DFT results

Q: What does HSE06 ΔSCF give for the mean line of the regular In atoms inside the In0.5Al0.5As in a stack of pseudomorphic In0.5Al0.5As on In0.5Ga0.5As(001) (remark: one small model of the interface; the alloy is an ordered stand-in; includes this model's interface dipole)?
A: The difference of the In 3d binding energy from that of gaseous InCl3 (the solid's counted from the valence band maximum of In0.5Ga0.5As, and the gas's from the vacuum level) is -9.43 eV.

Task: estimate the PBEsol ΔSCF on HSE06 geometries result for the mean line of the regular In atoms inside the amorphous In2O3 in a stack of a-HfO$_2$ on a-In$_2$O$_3$ (remark: one small model of the interface).
Answer: difference of the In 3d binding energy from that of gaseous InCl3 (the solid's counted from the valence band maximum of amorphous In2O3, and the gas's from the vacuum level) -10.33 eV

Q: What does r2SCAN ΔSCF on HSE06 geometries give for the mean line of the regular In atoms inside the In0.5Ga0.5As in a stack of Al$_2$O$_3$/In$_{0.5}$Ga$_{0.5}$As(001) with the substrate ending in a cation plane (remark: one small model of the interface; the alloy is an ordered stand-in)?
A: The difference of the In 3d binding energy from that of gaseous InCl3 (the solid's counted from the valence band maximum of In0.5Ga0.5As, and the gas's from the vacuum level) is -9.23 eV.

Task: estimate the r2SCAN ΔSCF on HSE06 geometries result for the mean line of the regular In atoms inside the InAs in a stack of HfO2 on In-terminated InAs(001) (remark: one small model of the interface).
Answer: difference of the In 3d binding energy from that of gaseous InCl3 (the solid's counted from the valence band maximum of InAs, and the gas's from the vacuum level) -9.28 eV

Task: estimate the r2SCAN ΔSCF on HSE06 geometries result for the mean line of the regular In atoms inside the InP in a stack of HfO$_2$/InP(001) stack (In-terminated substrate) (remark: one small model of the interface).
Answer: difference of the In 3d binding energy from that of gaseous InCl3 (the solid's counted from the valence band maximum of InP, and the gas's from the vacuum level) -9.50 eV